DFT results

compound, system, functional, remark, result
Si-doped wurtzite AlN with Si on 18.8% of cation sites and charge-compensating vacancies on 6.25% of cation sites, "cell and ions relaxed to zero stress, single Al36Si9N48 SQS cell", r2SCAN+rVV10, not checked against measurements, lattice parameter a 3.075 Å; unit-cell parameter c 4.941 Å
perovskite CaZrO3, "(110) film at -2% biaxial strain, space group Pnma, pseudocubic axes a ≤ b", DFT-PBEsol, not checked against measurements, "lattice parameter a 4.002 Å; lattice constant b 4.002 Å; c-axis length 3.911 Å; V/Z 62.57 Å^3; average bond angle at anions shared by neighboring octahedra 144.3 degrees; maximum absolute deviation of the lattice angles α, β, γ from 90° 2.6 degrees"